Formula, Space group, System, Method, Remark, Surface energy [J m⁻²]
barium platinum boride BaPt4B4, I4/m, "(001) face, 3.5 Å thin film", DFT-HSE06, doubtful: it includes the strain energy of another functional's geometry, 1.1
Mg-Au-Zn-Al compound MgAu2ZnAl, P3m1, "(11-20) face, 4.4 Å thin film", DFT-PBEsol, -, 1.0
MgLa2Zn, Fm-3m, "(110) surface, 10.7 Å film", DFT-PBEsol, -, 0.9
Ba3Si2As4 (001) surface, C2/c, 12.9 Å thin film, DFT-PBEsol, -, 0.4
Ni3S2, R32, "(0001) surface, 7.0 Å film", r2SCAN+rVV10, doubtful: it includes the strain energy of another functional's geometry, 1.7
GaAl3N2P2 (010) surface, Cm, 8.6 Å thin film, DFT-PBEsol, -, 0.4
titanium chromium nitride Ti4CrN5, I4/mmm, "(110) face, 8.4 Å thin film", DFT-HSE06, not the ground state; doubtful: it includes the strain energy of another functional's geometry, 1.2
ordered Mg0.5Cd0.5S (010) surface, Pmc21, 21.1 Å thin film, DFT-PBEsol, -, 0.4
Sc2CrH6, Fm-3m, "(111) surface, 3.7 Å film", DFT-r2SCAN, -, 1.0
YFeGe, I4/mmm, "(100) surface, 6.0 Å film", SevenNet-l3i5 (machine-learned potential), -, 1.2
ordered CoSn0.5Ge0.5 (001) surface, P21/c, 8.1 Å thin film, PET-OMat-S (machine-learned potential), -, 1.5
MgZn4S4Te, R3m, "(11-20) surface, 5.9 Å film", PBEsol+D3(BJ), -, 0.8
FeZn2, I4/mmm, "(110) surface, 5.5 Å film", DFT-PBEsol, -, 1.7
Ir-Rh-Ni-Al compound IrRh2Ni2Al5, P4/mmm, "(110) face, 4.2 Å thin film", PET-OMat-S (machine-learned potential), -, 1.7
Yb2OS2 (010) surface, P21/c, 13.4 Å thin film, DFT-r2SCAN, -, 1.3
ordered AlP0.8Sb0.2 (100) surface, I-4, 8.8 Å thin film, DFT-HSE06, -, 1.6
calcium zinc arsenide CaZnAs, C2/m, "(001) face, 12.7 Å thin film", HISS, doubtful: it includes the strain energy of another functional's geometry, 0.5
Co-Ni-Cu compound CoNi2Cu, I4/mmm, "(100) face, 5.2 Å thin film", SevenNet-l3i5 (machine-learned potential), -, 2.0
Ba-Sr-Ca compound BaSr4Ca8, C2/m, "(110) face, 15.5 Å thin film", HISS, doubtful: it includes the strain energy of another functional's geometry, 0.5
titanium telluride Ti2Te, C2/m, "(001) face, 9.4 Å thin film", PET-OMat-S (machine-learned potential), -, 0.4
strontium tin fluoride SrSnF6, Fm-3m, "(001) face, 17.5 Å thin film", DFT-HSE06, -, 0.3
Co4Ni3, P63/m, "(0001) surface, 7.9 Å film", DFT-HSE06, doubtful: it includes the strain energy of another functional's geometry, 1.6
potassium chloroaurate (KAuCl4), P21/c, "(001) face, 18.1 Å thin film", DFT-r2SCAN, -, 0.1
vanadium(III) nitride (VN), I41md, "(110) face, 5.6 Å thin film", DFT-PBEsol, -, 3.5
CuGeP2, I-42d, "(110) surface, 7.5 Å film", DFT-HSE06, doubtful: it includes the strain energy of another functional's geometry, 0.7
La-Rh-Sn compound LaRhSn2, Cmcm, "(100) face, 11.3 Å thin film", DFT-PBEsol, -, 1.2
vanadium rhodium antimonide VRhSb, F-43m, "(110) face, 4.2 Å thin film", DFT (LDA), doubtful: it includes the strain energy of another functional's geometry, 1.6
Zr6AlAs2, P-62m, "(10-10) surface, 12.7 Å film", r2SCAN+D3(BJ), -, 2.0
Co2Pt, C2/m, "(100) surface, 15.4 Å film", DFT-HSE06, doubtful: it includes the strain energy of another functional's geometry, 1.4
Ti-Fe compound Ti2Fe, I4/mmm, "(101) face, 8.4 Å thin film", CHGNet 0.3.0 (machine-learned potential), -, 2.0
manganese hafnium fluoride MnHfF6, R-3, "(10-10) face, 6.7 Å thin film", DFT-r2SCAN, -, 0.4
Sr-Ca-Ni-Zn compound SrCaNiZn, R3m, "(11-20) face, 4.2 Å thin film", AM05, -, 0.9